DFT results

r2SCAN run on aluminium nitride, N self-interstitial neighboring a B atom occupying an Al lattice site, charge -1, Cs symmetry, local vibrational mode: the 2nd highest of 3 finished: change in harmonic wavenumber when the defect's boron-11 atom is replaced by boron-10 = 9.1 cm^-1, Δω_harm (¹⁴N → ¹⁵N at the defect N) = -7.9 cm^-1, ¹⁴N → ¹⁵N isotope shift of the harmonic frequency for an N atom 1.49 Å from the defect N atom = -13.0 cm^-1
r2SCAN run on cubic yttrium(III) oxide, Si atom occupying an Y lattice site neighboring a N atom occupying an O lattice site, charge +4, C1 symmetry, local vibrational mode: the 5th highest of 6 (remark: its lab check passed, but had no case like this) finished: Δω_harm (²⁸Si→³⁰Si at defect Si) = -1.9 cm^-1, Δω_harm (¹⁴N → ¹⁵N at the defect N) = -11.0 cm^-1, ¹⁶O → ¹⁸O isotope shift of the harmonic frequency for an O atom 1.46 Å from the defect N atom = -11.8 cm^-1